crystal & symmetry & method & result \\
\hline
LaCoPdSi2 & I-4m2 & r²SCAN+SOC & orbital moments (spins along c, Co) 0.064 μB; orbital moments (spins along [1 −1 0], Co) 0.064 μB \\
Sc2Mo2Ge2C & C2/m & r2SCAN & permittivity at 633 nm (ε1) 9.1; permittivity at 633 nm (ε2) 20 \\
C$_{8}$H$_{20}$Br$_{2}$N$_{2}$ & P2$_{1}$/c, no. 14 & r²SCAN+rVV10 & volume 8.5 Å³ per atom \\
InNiCe & P$\bar{6}$2m, no. 189 & r2SCAN & net moment 0.00 μB per atom \\
Na3UCl7 & P1 & r²SCAN+U & magnetisation 0.079 T \\
CaSnSi4O10 & P4/ncc & r2SCAN & volume 13.7 Å³ per atom \\
Sn$_{3}$AgCu$_{4}$La$_{2}$ & P$\bar{4}$m2, no. 115 & r2SCAN & states at the Fermi level 0.37 per eV per atom \\
Al$_{9}$Ni$_{3}$Mg$_{2}$ & C2/c, no. 15 & r2SCAN & elastic constant (C46) 12.2 GPa \\
VSnRb$_{2}$I$_{6}$ & Fm$\bar{3}$m, no. 225 & r²SCAN+U+rVV10 & sizes of spin moments (with spin-orbit coupling, V) 2.71 μB \\
Y$_{2}$SrF$_{8}$ & C2/m, no. 12 & r²SCAN shifted to the HSE06 gap & refractive index at long wavelengths 1.53; electronic permittivity 2.33; refractive index at 589 nm 1.54; birefringence at long wavelengths 0.025; birefringence at 589 nm 0.026; Abbe number 100 \\
Ag$_{5}$NaBr$_{8}$ & I$\bar{4}$, no. 82 & r²SCAN+rVV10 & field gradient Vzz (Na) 1.06 ×10²¹ V/m²; field gradient's asymmetry (Na) 0.00; quadrupole coupling size (Na) 2.68 MHz; highest NQR line (Na) 1.34 MHz \\
GaAgY$_{2}$ & Fm$\bar{3}$m, no. 225 & r2SCAN & electrons per atom (filled shells, Ga 4p) 2.7; band centre from the Fermi level (filled shells, Ga 4p) -1.81 eV \\
Pd3Sb2S2 & I213 & r2SCAN & mean Bader charge (Pd) -0.06 e; mean Bader charge (Sb) 0.57 e; mean Bader charge (S) -0.49 e \\
Al$_{2}$ZnPdIr$_{2}$Zr$_{3}$ & Amm2, no. 38 & r2SCAN & elastic constant (C44) 70.7 GPa; elastic constant (C55) 90.8 GPa; elastic constant (C66) 86.7 GPa \\
InPtHo & P$\bar{6}$2m, no. 189 & r2SCAN & nearest neighbours (Pt–In) 2.76 Å; nearest neighbours (Ho–Pt) 3.00 Å \\
Sr3Zn2 & P4/mbm & r2SCAN & interband ε2 (3 eV) 1.8; interband ε2 (5 eV) 2.5 \\